initially clean Al(110) surface with O at a coverage of 4.4 × 10¹⁴ cm⁻², recoil ejection of O from the surface, outward normal impulse on an outermost oxygen atom bound to the surface via 2 aluminum neighbors, recoil energy 10.63 eV, one trajectory in a 0.90 nm² simulation cell at 0 K by r2SCAN molecular dynamics → kinetic energy of the oxygen atom's motion normal to the surface at 62.41 fs into the trajectory 0.84 eV, kinetic energy of the oxygen atom's motion normal to the surface at 79.08 fs into the trajectory 0.58 eV, kinetic energy of the oxygen atom's motion normal to the surface at 100.08 fs into the trajectory 0.39 eV
chlorinated m-HfO2(-111) with 2.3 terminal Cl and 6.9 bridging Cl per nm², recoil ejection of O from the surface, 1.31 nm² slab at 0 K, O launched at 13.65 eV along the outward normal from 3.14 Å below the top atom, 4 bonds to substrate Hf, single run by r2SCAN molecular dynamics → kinetic energy of the oxygen atom's motion normal to the surface at 4.25 fs into the trajectory 12.65 eV, kinetic energy of the oxygen atom's motion normal to the surface at 8.78 fs into the trajectory 10.42 eV, kinetic energy of the oxygen atom's motion normal to the surface at 13.02 fs into the trajectory 7.67 eV, kinetic energy of the oxygen atom's motion normal to the surface at 19.13 fs into the trajectory 5.09 eV, kinetic energy of the oxygen atom's motion normal to the surface at 26.32 fs into the trajectory 4.40 eV, kinetic energy of the oxygen atom's motion normal to the surface at 32.56 fs into the trajectory 3.84 eV